compound & space group & case & functional & remark & e²qQ/h for ²⁵Mg [MHz] & atomic spin population (Voronoi partitioning) [electrons] \\
\hline
C & Fd$\bar{3}$m & Mg$_\text{C}$–S$_\text{C}$, charge -1, spin 1/2, about Cs symmetry, nucleus: Mg with 9 C at 1.80 to 2.34 Å and 1 S at 2.12 Å, part of the defect, 2.12 Å from the atom with the most spin & DD-PBE0 on HSE06 geometries & this charge is never the stable one; probably depends on the cell's size & 32.6 & 0.002 \\
rock-salt MgO & - & Rh$_\text{Mg}$ defect, charge 0, spin 1/2, about D4h symmetry, nucleus: Mg with 6 O at 2.09 to 2.13 Å, 2.98 Å from the atom with the most spin, mean of 8 alike & r²SCAN on HSE06 geometries & - & 1.87 & -0.001 \\
α-Al$_2$O$_3$ & R$\bar{3}$c & Ca$_\text{Al}$–Mg$_\text{Al}$, charge -1, spin 1/2, about C1 symmetry, nucleus: Mg with 6 O at 1.91 to 2.21 Å, part of the defect, 1.99 Å from the atom with the most spin & r²SCAN on HSE06 geometries & - & 7.37 & -0.003 \\
bixbyite In$_2$O$_3$ & - & Mg$_\text{In}$–F$_\text{i}$, charge -1, spin 1/2, on the In site with 6 O at a mean 2.18 Å, about C1 symmetry, nucleus: Mg with 6 O at 2.01 to 2.20 Å, part of the defect, 2.01 Å from the atom with the most spin & PBEsol on HSE06 geometries & a lower, rearranged state exists & -8.17 & -0.004 \\